Relaxed structures from a DFT study of N on S's site at the perfect screw dislocation in ZnS (F-43m)

They can include metastable forms and reference structures, such as a clean host or a free molecule. Learned potentials proposed many of the starting structures, and made any amorphous part.

The defect in the dipole's cell (NS287Zn288, charge -1), relaxed in r2SCAN:
576
Lattice="20.1315 -18.6379 1.9058 19.5898 18.6379 -1.9058 0 0 15.2456" pbc="T T T"
Zn 24.977 6.627 -0.656
Zn 13.944 9.661 -0.675
Zn 27.186 9.735 -0.747
S 24.981 8.964 -0.602
S 13.95 11.985 -0.616
S 22.781 5.837 -0.542
Zn 18.361 6.57 -0.529
S 18.363 8.904 -0.531
Zn 20.558 9.699 -0.508
S 20.551 12.032 -0.387
Zn 16.133 12.772 -0.423
Zn 22.742 12.83 -0.427
S 16.106 15.096 -0.171
S 22.698 15.16 -0.199
Zn 18.28 15.902 -0.122
S 1.879 -0.384 0.169
Zn 4.058 0.428 0.217
S 34.983 -0.455 0.348
Zn 37.165 0.351 0.256
Zn 11.925 -2.744 0.397
S 8.468 -0.35 0.408
S 4.031 2.752 0.442
Zn 32.718 3.438 0.645
Zn 6.22 3.547 0.614
S 29.801 -3.496 0.654
S 6.223 5.872 0.659
Zn 29.666 -5.776 0.843
Zn 30.494 0.316 0.757
S 30.518 2.665 0.845
S 32.713 5.78 0.787
Zn 8.427 6.636 0.874
Zn 28.295 6.601 1.019
Zn 10.634 9.697 0.969
Zn 9.796 -5.766 1.127
S 10.654 2.683 1.062
S 12.851 5.779 1.123
S 28.292 8.941 1.13
Zn 10.635 0.356 1.154
S 26.087 5.854 1.233
S 15.056 8.881 1.244
S 7.593 -6.562 1.31
Zn 12.866 3.444 1.266
Zn 26.086 3.518 1.27
Zn 15.054 6.551 1.283
Zn 23.867 9.73 1.32
S 9.81 -3.432 1.361
S 17.286 2.679 1.44
S 23.9 2.72 1.439
S 19.473 5.809 1.383
Zn 21.671 6.6 1.365
S 21.671 8.936 1.389
Zn 17.251 9.67 1.373
S 28.325 -0.36 1.451
Zn 19.482 3.474 1.482
S 17.247 12 1.479
S 23.862 12.065 1.456
Zn 19.435 12.799 1.532
Zn 31.782 -2.823 1.618
Zn 5.291 -2.666 1.638
S 15.13 -0.46 1.565
Zn 17.32 0.347 1.649
Zn 23.948 0.376 1.636
S 21.749 -0.39 1.719
Zn 21.576 15.934 1.738
S 19.394 15.126 1.763
S 19.686 -3.508 2.045
Zn 21.891 -2.712 2.039
S 26.264 -3.448 2.131
Zn 15.262 -2.766 2.07
S 5.167 -0.359 2.105
S 38.302 -0.417 2.129
Zn 0.763 0.39 2.097
Zn 28.421 -2.656 2.193
Zn 19.747 -15.155 2.321
S 17.525 -6.636 2.341
S 24.144 -6.561 2.338
Zn 19.721 -5.834 2.275
S 13.087 -3.558 2.309
Zn 33.833 0.306 2.311
Zn 7.337 0.452 2.317
S 17.556 -15.955 2.37
S 19.746 -12.824 2.426
Zn 21.942 -12.021 2.436
S 21.947 -9.692 2.417
Zn 17.531 -8.966 2.441
Zn 26.363 -5.769 2.42
Zn 15.326 -12.087 2.532
Zn 24.147 -8.884 2.478
S 31.67 -0.524 2.531
S 33.833 2.653 2.517
S 7.332 2.769 2.531
S 15.331 -9.754 2.577
Zn 13.11 -5.874 2.551
S 28.552 -9.672 2.659
Zn 31.607 6.576 2.719
S 30.785 -6.625 2.782
Zn 29.405 3.468 2.789
S 9.536 5.822 2.814
Zn 10.905 -8.924 2.863
Zn 9.535 3.49 2.921
S 29.404 5.811 2.896
S 11.745 8.899 2.905
S 10.905 -6.587 2.986
Zn 11.746 6.571 3.006
Zn 13.948 9.65 3.142
Zn 27.186 9.735 3.063
Zn 32.97 -5.89 3.195
Zn 6.473 -5.79 3.247
S 11.805 -0.52 3.214
S 13.969 2.649 3.205
S 27.201 2.757 3.166
S 16.163 5.777 3.205
Zn 24.978 6.626 3.151
S 24.981 8.962 3.207
S 13.955 11.973 3.209
Zn 16.168 3.442 3.325
Zn 22.793 3.495 3.339
S 22.782 5.834 3.265
Zn 18.36 6.57 3.282
S 18.362 8.904 3.281
Zn 20.557 9.698 3.303
Zn 8.591 -2.621 3.423
Zn 13.985 0.308 3.421
Zn 27.214 0.428 3.364
S 20.595 2.711 3.398
S 20.549 12.031 3.425
Zn 16.137 12.767 3.394
Zn 22.741 12.83 3.384
S 32.979 -3.578 3.482
S 6.421 -3.451 3.495
S 18.446 -0.421 3.583
S 25.037 -0.364 3.584
Zn 20.638 0.379 3.602
S 22.695 15.16 3.615
Zn 35.133 -2.765 3.67
S 16.108 15.091 3.654
Zn 18.281 15.9 3.696
Zn 18.568 -2.741 3.927
S 16.381 -3.544 3.991
S 22.979 -3.477 3.995
Zn 25.176 -2.679 4.013
S 1.88 -0.385 3.981
Zn 4.058 0.427 4.029
Zn 37.176 0.351 4.069
S 20.863 -15.92 4.214
S 20.828 -6.602 4.196
Zn 16.416 -5.868 4.242
Zn 23.03 -5.804 4.22
Zn 11.924 -2.743 4.209
S 34.996 -0.457 4.163
S 8.467 -0.35 4.22
Zn 16.437 -15.193 4.299
Zn 23.052 -15.116 4.257
S 23.051 -12.788 4.345
Zn 18.634 -12.063 4.338
S 18.638 -9.731 4.345
Zn 20.836 -8.93 4.314
S 4.03 2.75 4.254
S 16.437 -12.857 4.422
S 25.253 -9.664 4.405
S 14.222 -6.652 4.444
S 27.456 -6.549 4.392
S 29.695 -3.452 4.404
Zn 6.22 3.543 4.426
Zn 25.248 -11.991 4.457
Zn 14.222 -8.981 4.495
Zn 27.46 -8.879 4.546
Zn 30.511 0.333 4.547
Zn 32.722 3.44 4.454
S 6.223 5.868 4.473
Zn 29.665 -5.768 4.618
S 32.713 5.782 4.598
S 12.013 -9.723 4.738
S 30.518 2.673 4.655
Zn 8.431 6.622 4.692
Zn 28.295 6.605 4.83
Zn 10.633 9.712 4.774
Zn 9.797 -5.766 4.938
S 10.652 2.685 4.875
S 12.851 5.777 4.941
S 28.292 8.944 4.941
Zn 10.634 0.358 4.966
S 26.086 5.859 5.043
S 7.594 -6.562 5.12
Zn 12.865 3.442 5.08
Zn 26.085 3.525 5.08
Zn 15.055 6.548 5.097
S 15.057 8.878 5.063
Zn 23.868 9.73 5.129
S 9.81 -3.432 5.172
S 19.474 5.807 5.192
Zn 21.672 6.597 5.174
S 21.672 8.934 5.198
Zn 17.251 9.667 5.187
S 28.335 -0.355 5.281
S 17.286 2.677 5.25
S 23.893 2.74 5.256
Zn 19.482 3.473 5.291
S 17.246 11.997 5.297
S 23.863 12.065 5.266
Zn 19.434 12.797 5.346
Zn 31.763 -2.771 5.376
S 15.13 -0.461 5.375
Zn 5.29 -2.666 5.451
S 21.743 -0.388 5.534
Zn 17.321 0.345 5.458
Zn 23.931 0.409 5.475
S 19.389 15.125 5.582
Zn 21.571 15.933 5.553
S 19.672 -3.512 5.86
Zn 15.266 -2.767 5.878
Zn 21.865 -2.709 5.873
S 5.167 -0.359 5.918
S 38.304 -0.419 5.944
Zn 0.764 0.39 5.911
S 26.27 -3.442 6.023
Zn 19.749 -15.156 6.133
Zn 19.718 -5.838 6.088
S 13.089 -3.558 6.119
Zn 28.44 -2.631 6.098
Zn 33.837 0.303 6.117
Zn 7.337 0.453 6.129
S 17.559 -15.955 6.183
S 19.746 -12.825 6.238
Zn 21.941 -12.023 6.248
S 21.944 -9.694 6.229
S 17.523 -6.638 6.152
S 24.134 -6.567 6.158
Zn 15.327 -12.087 6.344
Zn 17.529 -8.967 6.254
Zn 24.144 -8.895 6.294
Zn 26.339 -5.776 6.262
S 31.664 -0.521 6.33
S 33.831 2.65 6.327
S 7.333 2.77 6.345
S 15.33 -9.753 6.388
Zn 13.11 -5.874 6.361
S 28.558 -9.685 6.489
Zn 31.606 6.576 6.531
S 30.77 -6.598 6.575
Zn 29.399 3.472 6.6
S 9.535 5.825 6.635
Zn 10.906 -8.922 6.674
Zn 9.536 3.491 6.736
S 29.402 5.813 6.707
S 11.737 8.913 6.715
S 10.905 -6.585 6.797
Zn 11.744 6.581 6.818
Zn 27.187 9.736 6.875
Zn 32.965 -5.879 7.005
S 11.805 -0.521 7.024
S 13.97 2.647 7.017
S 27.193 2.764 6.977
S 16.166 5.774 7.017
Zn 24.975 6.631 6.96
S 24.98 8.966 7.018
Zn 13.943 9.658 6.955
S 13.942 11.983 7.021
Zn 6.474 -5.79 7.058
Zn 16.17 3.439 7.136
S 22.78 5.839 7.078
Zn 18.363 6.567 7.093
S 18.366 8.9 7.092
Zn 20.56 9.696 7.113
Zn 8.592 -2.621 7.233
Zn 13.985 0.306 7.232
Zn 27.197 0.439 7.178
S 20.59 2.711 7.21
Zn 22.785 3.502 7.161
S 20.553 12.029 7.235
Zn 16.129 12.769 7.206
Zn 22.744 12.829 7.195
S 32.944 -3.566 7.271
S 6.423 -3.451 7.306
S 18.441 -0.422 7.394
S 25.025 -0.363 7.406
Zn 20.631 0.381 7.419
S 22.699 15.159 7.425
Zn 35.11 -2.769 7.481
S 16.079 15.091 7.471
Zn 18.259 15.897 7.51
Zn 18.562 -2.741 7.746
S 16.376 -3.546 7.804
S 22.969 -3.477 7.815
S 1.878 -0.385 7.795
Zn 4.057 0.427 7.842
Zn 25.159 -2.67 7.912
Zn 37.171 0.348 7.881
S 20.863 -15.921 8.026
S 20.823 -6.603 8.009
Zn 23.022 -5.804 8.048
Zn 11.925 -2.744 8.019
S 34.988 -0.46 7.974
S 8.468 -0.35 8.031
Zn 16.436 -15.195 8.11
Zn 23.053 -15.117 8.07
Zn 20.833 -8.932 8.129
Zn 16.414 -5.869 8.054
S 4.03 2.751 8.067
S 16.436 -12.859 8.233
S 23.05 -12.789 8.157
Zn 18.633 -12.065 8.151
S 18.636 -9.733 8.157
S 25.25 -9.666 8.219
S 27.448 -6.552 8.21
S 29.672 -3.441 8.183
Zn 6.22 3.546 8.24
Zn 25.247 -11.993 8.271
Zn 14.221 -8.981 8.308
S 14.22 -6.653 8.255
Zn 32.72 3.439 8.264
S 6.223 5.872 8.287
Zn 27.455 -8.884 8.369
Zn 29.652 -5.769 8.427
Zn 30.485 0.341 8.362
S 32.712 5.78 8.409
S 12.012 -9.723 8.55
S 30.513 2.676 8.464
Zn 8.428 6.637 8.511
Zn 28.293 6.605 8.642
Zn 10.625 9.727 8.587
Zn 9.797 -5.765 8.749
S 10.654 2.684 8.686
S 12.852 5.779 8.748
Zn 10.636 0.357 8.777
S 28.291 8.945 8.754
S 7.594 -6.561 8.931
Zn 12.866 3.444 8.891
Zn 26.069 3.537 8.886
S 26.082 5.868 8.853
Zn 15.056 6.549 8.907
S 15.059 8.879 8.869
Zn 23.869 9.73 8.942
S 9.81 -3.432 8.983
S 19.474 5.807 9.005
Zn 21.67 6.602 8.987
S 21.672 8.937 9.011
Zn 17.254 9.667 8.995
S 28.316 -0.349 9.089
S 17.285 2.676 9.063
S 23.887 2.733 9.07
Zn 19.481 3.473 9.106
S 17.25 11.996 9.102
S 23.864 12.065 9.078
Zn 31.761 -2.762 9.184
S 15.129 -0.462 9.187
Zn 19.437 12.796 9.155
Zn 5.292 -2.666 9.261
S 21.733 -0.389 9.346
Zn 17.319 0.345 9.272
Zn 23.927 0.396 9.316
S 19.395 15.124 9.383
Zn 21.575 15.934 9.36
S 19.671 -3.511 9.674
Zn 15.261 -2.767 9.69
Zn 21.869 -2.707 9.703
S 5.168 -0.359 9.729
Zn 0.758 0.388 9.723
S 38.296 -0.421 9.758
Zn 19.747 -15.158 9.945
Zn 19.713 -5.837 9.902
S 13.086 -3.559 9.93
S 26.249 -3.437 9.895
Zn 28.414 -2.629 9.887
Zn 33.83 0.304 9.928
Zn 7.338 0.453 9.941
S 17.556 -15.958 9.995
S 19.745 -12.827 10.05
S 21.942 -9.695 10.041
S 17.519 -6.639 9.963
S 24.131 -6.564 9.974
Zn 21.94 -12.024 10.061
Zn 17.528 -8.969 10.067
Zn 24.141 -8.889 10.109
Zn 26.342 -5.769 10.088
S 31.653 -0.521 10.13
S 33.826 2.648 10.139
Zn 15.326 -12.088 10.156
S 15.329 -9.755 10.2
Zn 13.109 -5.875 10.173
S 7.334 2.77 10.156
S 28.548 -9.667 10.316
Zn 31.604 6.574 10.342
S 30.752 -6.581 10.386
Zn 29.393 3.467 10.413
S 9.538 5.824 10.442
Zn 10.905 -8.923 10.486
Zn 9.537 3.492 10.546
S 29.4 5.81 10.519
S 11.742 8.914 10.517
S 10.905 -6.586 10.609
Zn 11.746 6.584 10.625
Zn 27.187 9.736 10.687
Zn 32.951 -5.867 10.821
S 11.806 -0.521 10.836
S 13.97 2.648 10.828
S 27.18 2.779 10.777
S 16.166 5.775 10.828
Zn 24.977 6.63 10.777
S 24.981 8.965 10.832
Zn 13.946 9.66 10.76
S 13.951 11.983 10.819
Zn 6.475 -5.79 10.87
Zn 16.17 3.441 10.948
S 22.779 5.843 10.891
Zn 18.363 6.569 10.905
S 18.365 8.902 10.903
Zn 20.559 9.698 10.926
Zn 8.593 -2.621 11.045
Zn 13.986 0.307 11.045
Zn 27.125 0.462 10.968
S 20.591 2.712 11.024
Zn 22.785 3.507 10.971
S 20.552 12.03 11.047
Zn 16.135 12.77 11.011
Zn 22.744 12.829 11.007
S 32.885 -3.559 11.108
S 6.424 -3.451 11.117
S 18.438 -0.422 11.207
S 25.009 -0.442 11.21
Zn 20.63 0.379 11.236
S 22.699 15.16 11.235
Zn 35.064 -2.776 11.301
S 16.102 15.093 11.258
Zn 18.276 15.901 11.309
S 16.371 -3.547 11.615
S 22.971 -3.484 11.632
Zn 18.556 -2.741 11.556
S 1.879 -0.385 11.605
Zn 37.16 0.345 11.694
Zn 4.058 0.428 11.653
S 20.862 -15.922 11.838
S 20.814 -6.609 11.819
Zn 11.925 -2.744 11.831
S 34.974 -0.462 11.788
S 8.469 -0.35 11.842
Zn 16.432 -15.198 11.922
Zn 23.051 -15.114 11.882
Zn 20.834 -8.934 11.944
Zn 16.412 -5.871 11.866
Zn 23.01 -5.804 11.871
S 4.031 2.752 11.877
S 16.434 -12.862 12.045
S 23.052 -12.786 11.969
Zn 18.632 -12.066 11.963
S 18.636 -9.735 11.97
S 25.25 -9.656 12.031
S 29.602 -3.419 12.019
Zn 25.216 -2.837 11.959
Zn 6.22 3.548 12.05
Zn 25.248 -11.982 12.084
Zn 14.22 -8.983 12.119
S 14.219 -6.655 12.067
S 27.422 -6.505 12.051
Zn 32.709 3.43 12.077
S 6.225 5.873 12.096
Zn 27.442 -8.836 12.197
Zn 29.628 -5.754 12.245
Zn 30.462 0.311 12.165
S 32.708 5.774 12.22
S 30.503 2.657 12.273
Zn 8.431 6.636 12.316
S 12.011 -9.726 12.361
Zn 10.633 9.733 12.39
S 10.654 2.683 12.497
Zn 28.295 6.603 12.455
Zn 9.797 -5.766 12.561
Zn 10.636 0.357 12.589
S 12.853 5.779 12.557
S 28.292 8.943 12.566
S 7.594 -6.562 12.744
Zn 12.866 3.445 12.701
Zn 26.079 3.527 12.708
S 26.085 5.862 12.669
Zn 15.056 6.552 12.717
S 15.058 8.882 12.679
S 9.81 -3.432 12.795
S 28.263 -0.338 12.842
S 19.474 5.808 12.818
Zn 21.671 6.601 12.802
S 21.672 8.937 12.824
Zn 17.252 9.67 12.807
Zn 23.868 9.73 12.755
S 17.286 2.677 12.875
S 23.891 2.74 12.875
Zn 19.482 3.474 12.918
S 17.249 11.999 12.912
S 23.863 12.065 12.891
S 15.13 -0.462 13
Zn 19.436 12.798 12.966
Zn 31.676 -2.752 13.063
Zn 5.292 -2.666 13.072
Zn 17.32 0.346 13.085
Zn 23.937 0.404 13.072
Zn 27.856 -2.648 13.248
S 21.739 -0.392 13.157
S 19.394 15.126 13.193
Zn 21.576 15.934 13.171
S 19.657 -3.514 13.484
Zn 15.262 -2.767 13.504
Zn 21.852 -2.721 13.503
S 5.168 -0.359 13.54
Zn 0.76 0.391 13.532
N 26.166 -3.441 13.589
S 38.299 -0.418 13.565
Zn 19.713 -5.839 13.714
S 13.087 -3.559 13.743
Zn 33.814 0.3 13.742
S 17.554 -15.959 13.806
Zn 19.746 -15.155 13.756
S 17.518 -6.641 13.776
S 24.172 -6.52 13.773
Zn 26.304 -5.388 13.802
Zn 7.338 0.453 13.751
S 19.75 -12.822 13.861
Zn 21.946 -12.01 13.872
S 21.96 -9.679 13.852
Zn 17.526 -8.97 13.877
Zn 24.162 -8.842 13.918
Zn 15.322 -12.092 13.967
S 15.327 -9.758 14.011
Zn 13.109 -5.875 13.985
S 31.63 -0.507 13.954
S 33.823 2.648 13.95
S 7.334 2.77 13.966
S 28.56 -9.673 14.11
S 30.766 -6.583 14.189
Zn 29.403 3.463 14.228
Zn 31.606 6.573 14.154
Zn 10.905 -8.924 14.298
S 9.539 5.823 14.25
S 29.403 5.806 14.33
S 11.741 8.911 14.327
S 10.905 -6.587 14.421
Zn 9.537 3.491 14.356
Zn 11.746 6.582 14.434
Zn 32.96 -5.862 14.616
S 11.806 -0.521 14.648
S 13.97 2.648 14.639
S 27.198 2.757 14.597
S 16.164 5.777 14.639
Zn 6.474 -5.79 14.682
Zn 27.19 0.427 14.795
S 20.593 2.712 14.835
Zn 16.169 3.442 14.759
Zn 22.791 3.499 14.783
S 32.965 -3.557 14.881
S 6.423 -3.451 14.929
Zn 8.592 -2.621 14.856
Zn 13.985 0.307 14.856
S 18.443 -0.421 15.02
S 25.034 -0.394 14.984
Zn 20.636 0.38 15.038
Zn 35.119 -2.763 15.091
Zn 25.277 -2.769 15.181
S 16.374 -3.546 15.429
S 23.008 -3.468 15.41
Zn 18.559 -2.74 15.371
S 20.864 -15.919 15.648
S 20.829 -6.6 15.63
Zn 23.03 -5.789 15.644
Zn 16.43 -15.198 15.732
Zn 23.053 -15.111 15.691
Zn 20.839 -8.928 15.747
Zn 16.413 -5.869 15.678
S 23.055 -12.782 15.779
Zn 18.633 -12.064 15.772
S 18.64 -9.732 15.779
S 25.26 -9.649 15.836
S 27.45 -6.488 15.768
S 16.435 -12.861 15.855
Zn 25.251 -11.976 15.89
Zn 14.22 -8.982 15.93
S 14.22 -6.654 15.879
Zn 27.452 -8.808 15.962
S 12.012 -9.726 16.173
